| formula | space group | system | functional | result |
|---|---|---|---|---|
| RuCr2MoN4 | Pmm2 | - | SevenNet-0 (machine-learned potential) | lowest optical phonon frequency at Γ (imaginary shown as negative) 52.59 cm⁻¹ |
| trigonal Pb$_{2}$SnSe$_{3}$ | P-3m1 | external pressure of 1 GPa | MACE-MPA-0 (machine-learned potential) | lowest optical phonon frequency at Γ (imaginary shown as negative) 44.14 cm⁻¹ |
| cubic Ta$_{2}$MoHg | Fm-3m | external pressure of 4 GPa | DFT (PBEsol) | lowest optical phonon frequency at Γ (imaginary shown as negative) 121.8 cm⁻¹ |
| beta-tin nitride | - | - | MACE-MPA-0 (machine-learned potential) | lowest optical phonon frequency at Γ (imaginary shown as negative) -47.70 cm⁻¹ |
| hexagonal BiAgO$_{2}$ | P6$_{3}$/mmc | - | DFT (PBE) | lowest optical phonon frequency at Γ (imaginary shown as negative) 17.95 cm⁻¹; mean clamped-ion dielectric constant 6.441; long-wavelength index of refraction (isotropic average) 2.538 |
| Cd2SSe | P3m1 | +1.5% biaxial strain in the (11-20) plane | DFT (PBE) | lowest optical phonon frequency at Γ (imaginary shown as negative) 37.05 cm⁻¹ |
| 2H-gallium(II) sulfide | - | (0001) plane strained biaxially by -0.75% | PBE+D3 | lowest optical phonon frequency at Γ (imaginary shown as negative) 21.84 cm⁻¹ |
| LaYAl2O6 | R32 | +2.4% biaxial strain in the (0001) plane | DFT (PBEsol) | lowest optical phonon frequency at Γ (imaginary shown as negative) -70.91 cm⁻¹; mean clamped-ion dielectric constant 4.509; long-wavelength index of refraction (isotropic average) 2.123; double refraction (n$_{e}$ − n$_{o}$) -0.047 |
| trigonal Ga$_{2}$AlP$_{3}$ | P3m1 | (0001) plane strained biaxially by -1% | CHGNet 0.3.0 (machine-learned potential) | lowest optical phonon frequency at Γ (imaginary shown as negative) 48.98 cm⁻¹ |
| chalcopyrite CuGaSe2 | I-42d | +1% uniaxial strain along [001], other dimensions held | PET-OMAD-S+D3(BJ) (machine-learned potential) | lowest optical phonon frequency at Γ (imaginary shown as negative) 55.97 cm⁻¹ |
| trigonal Cd$_{3}$S$_{2}$Te | P3m1 | - | DFT (LDA) | lowest optical phonon frequency at Γ (imaginary shown as negative) 28.77 cm⁻¹ |
| vanadium dioxide (VO$_{2}$) | - | freestanding sheet | DFT (PBEsol) | lowest optical phonon frequency at Γ (imaginary shown as negative) 300.9 cm⁻¹ |
| rhombohedral SnPb$_{4}$CGe$_{4}$ | R3m | - | PET-OMAD-S (machine-learned potential) | lowest optical phonon frequency at Γ (imaginary shown as negative) 19.45 cm⁻¹ |
| rhombohedral Co$_{3}$IrSi$_{4}$ | R3 | - | PET-OMat-S (machine-learned potential) | lowest optical phonon frequency at Γ (imaginary shown as negative) 121.1 cm⁻¹ |
| orthorhombic potassium arsenite (KAsO$_{2}$) | Pbcm | (100) plane strained biaxially by +2% | DFT (PBEsol) | lowest optical phonon frequency at Γ (imaginary shown as negative) 35.88 cm⁻¹; mean clamped-ion dielectric constant 3.190; long-wavelength index of refraction (isotropic average) 1.786 |
| trigonal AuInS$_{2}$ | P3m1 | - | MACE-MPA-0 (machine-learned potential) | lowest optical phonon frequency at Γ (imaginary shown as negative) 16.42 cm⁻¹ |